Calculated properties

Task: estimate the HSE06 result for BaSrPb (P4/nmm, No. 129).
Answer: heat of formation -0.64 eV atom⁻¹

Task: estimate the MACE-MPA-0 (machine-learned potential) result for GaMnIr$_2$ (P4/mmm, No. 123).
Answer: heat of formation -0.34 eV atom⁻¹

Task: estimate the PBEsol result for Li$_4$Zn$_3$ (R-3m, No. 166) (initial space group R-3m).
Answer: heat of formation -0.14 eV atom⁻¹

Task: estimate the LDA result for RbBiSTe (R3m).
Answer: heat of formation -0.81 eV atom⁻¹

Q: What does PBE+U give for Ho$_5$Eu$_3$Rh$_2$Cd$_2$ (F-43m, No. 216)?
A: The heat of formation is -0.34 eV atom⁻¹.

Task: estimate the SevenNet-l3i5 (machine-learned potential) result for Li$_6$Cu$_2$In (Immm, No. 71).
Answer: heat of formation -0.12 eV atom⁻¹

Task: estimate the rev-vdW-DF2 result for WTiMo2S8 (No. 44).
Answer: heat of formation -1.06 eV atom⁻¹

Task: estimate the BEEF-vdW result for VFe$_2$B$_4$ (Immm, No. 71) (remark: doubtful: it includes the strain energy of another functional's geometry).
Answer: heat of formation -0.52 eV atom⁻¹

Q: What does r2SCAN give for LiNaPb$_2$Cl$_6$ (R3, No. 146) (R3 ordering, 12% unlike pairs)?
A: The heat of formation is -1.61 eV atom⁻¹.

Task: estimate the r2SCAN result for Y$_3$CoAg$_2$ (P4/mmm, No. 123).
Answer: heat of formation -0.29 eV atom⁻¹

Task: estimate the SCAN result for ZrTaPt8 (Cmmm) (remark: doubtful: it includes the strain energy of another functional's geometry).
Answer: heat of formation -0.44 eV atom⁻¹

Task: estimate the MS2 result for TaAuGa$_2$ (P4/mmm, No. 123).
Answer: heat of formation -0.22 eV atom⁻¹

Q: What does SOGGA give for Hg$_2$SSe (R3m, No. 160) (R3m ordering, 38% unlike pairs) (remark: doubtful: it includes the strain energy of another functional's geometry)?
A: The heat of formation is -0.16 eV atom⁻¹.

Task: estimate the LDA result for Sc5Zn4Al (P4/mmm).
Answer: heat of formation -0.42 eV atom⁻¹

Task: estimate the HSE06 result for Sb6MoO12 (R-3).
Answer: heat of formation -1.37 eV atom⁻¹

Q: What does PET-MAD-S 1.6+D3(BJ) (machine-learned potential) give for Te$_2$As$_2$Se (R-3m, No. 166)?
A: The heat of formation is -0.06 eV atom⁻¹.

Q: What does AM05 give for Sr4BaO5 (I4/m) (remark: doubtful: it includes the strain energy of another functional's geometry)?
A: The heat of formation is -2.64 eV atom⁻¹.

Task: estimate the LDA result for Ba$_3$Ti$_2$O$_7$ (Imm2, No. 44) (remark: doubtful: it includes the strain energy of another functional's geometry).
Answer: heat of formation -3.49 eV atom⁻¹

Task: estimate the LDA result for MgZn$_3$Se$_4$ (P-43m, No. 215).
Answer: heat of formation -0.73 eV atom⁻¹

Q: What does r2SCAN give for Ti$_2$V$_2$C$_3$ (C2/m, No. 12)?
A: The heat of formation is -0.87 eV atom⁻¹.

Task: estimate the PBEsol result for Hf$_5$N$_4$ (R-3m, No. 166).
Answer: heat of formation -1.74 eV atom⁻¹

Q: What does r2SCAN give for Ba$_2$FeF$_6$ (I4/mmm, No. 139)?
A: The heat of formation is -3.60 eV atom⁻¹.

Q: What does PBEsol+D3(BJ) give for In$_3$Ga$_2$As$_5$ (C2, No. 5) (remark: doubtful: it includes the strain energy of another functional's geometry)?
A: The heat of formation is -0.17 eV atom⁻¹.

Task: estimate the r2SCAN result for BaSrO$_2$ (P4/mmm, No. 123).
Answer: heat of formation -2.82 eV atom⁻¹

Task: estimate the LAK result for Pd$_6$BBi$_2$ (Fm-3m, No. 225).
Answer: heat of formation -0.17 eV atom⁻¹

Q: What does LDA give for HfTi$_2$Si$_3$ (C2/c, No. 15) (remark: doubtful: it includes the strain energy of another functional's geometry)?
A: The heat of formation is -0.84 eV atom⁻¹.

Task: estimate the PBEsol result for Y2Hf2Rh3 (R-3m).
Answer: heat of formation -0.75 eV atom⁻¹

Q: What does PET-MAD-S 1.6 (machine-learned potential) give for MoW$_3$SSe$_7$ (Cm, No. 8) (remark: doubtful: it includes the strain energy of another functional's geometry)?
A: The heat of formation is -0.68 eV atom⁻¹.

Task: estimate the MACE-MPA-0+D3(BJ) (machine-learned potential) result for MgZnGa$_4$O$_8$ (Amm2, No. 38).
Answer: heat of formation -2.07 eV atom⁻¹

Q: What does optB88-vdW give for Cu3AsTe4 (I-42m)?
A: The heat of formation is 0.09 eV atom⁻¹.

Task: estimate the PBEsol result for Zr$_5$Cu$_3$ (P4/mmm, No. 123).
Answer: heat of formation -0.13 eV atom⁻¹

Q: What does HSE06 give for La$_2$C$_2$As$_4$ClF (Pm, No. 6)?
A: The heat of formation is -0.68 eV atom⁻¹.